DFT results

Compound, Space group, System, Functional, Remark, Surface energy [J m-2]
Li2CuVS4, P-42m, (110) surface, r2SCAN meta-GGA, -, 0.31
LiZr3TaN6(010) slab, No. 43, -, r2SCAN meta-GGA, -, 0.97
Fe3Ge4Sb3(211) slab, No. 229, -, r2SCAN meta-GGA, may be polar, 0.70
Sr5P3H(0001) slab, No. 193, -, r2SCAN+rVV10, -, 0.73
SrHg3Ti4O12(211) slab, No. 204, -, r2SCAN meta-GGA, -, 1.15
Pb4Sn2Sb2O13(100) slab, No. 20, -, r2SCAN meta-GGA, -, 1.00
Sr3SnO4, I-43m, (510) surface, r2SCAN meta-GGA, -, 0.64
TiNiPb(101) slab, No. 115, spin polarisation off, DFT (PBEsol), -, 1.71
TlSiTe3, R-3, (01-15) surface, r2SCAN meta-GGA, -, 0.11
Li2MgGa(113) slab, No. 129, -, r2SCAN meta-GGA, -, 0.86
Rb5Ge2H4(010) slab, No. 2, -, r2SCAN meta-GGA, -, 0.12
RhGa3, P42/mnm, (101) surface, r2SCAN meta-GGA, -, 1.03
Sr2TiGeO6(210) slab, No. 225, -, r2SCAN meta-GGA, -, 1.22
KTlRe2O8(001) slab, No. 2, -, r2SCAN meta-GGA, -, 0.18
Ho4Sb3(321) slab, No. 220, -, r2SCAN+rVV10, -, 1.26
Nb5TcNi2B6(11-4) slab, No. 8, spin polarisation off, r2SCAN meta-GGA, -, 2.97